Computed values

Task: estimate the r2SCAN meta-GGA result for F in Pd at 700 K.
Answer: free energy of segregation to grain boundaries -0.724 eV, segregation energy at the deepest site -0.946 eV and volume added per dissolved atom -3.049 Å³

Task: estimate the r2SCAN meta-GGA result for Ru with Hg in solid solution (600 K).
Answer: free energy of segregation to grain boundaries -0.907 eV, segregation energy at the deepest site -1.219 eV and volume added per dissolved atom 5.719 Å³

Task: estimate the r2SCAN meta-GGA result for W with N in solid solution (400 K).
Answer: free energy of segregation to grain boundaries -2.917 eV, segregation energy at the deepest site -3.320 eV and volume added per dissolved atom 7.709 Å³

Task: estimate the r2SCAN meta-GGA result for I in Ag at 850 K.
Answer: free energy of segregation to grain boundaries -0.613 eV, segregation energy at the deepest site -0.850 eV and volume added per dissolved atom 17.072 Å³

Q: What does r2SCAN meta-GGA give for Os in Ru at 400 K?
A: The free energy of segregation to grain boundaries is -0.034 eV, the segregation energy at the deepest site is -0.021 eV and the volume added per dissolved atom is 0.523 Å³.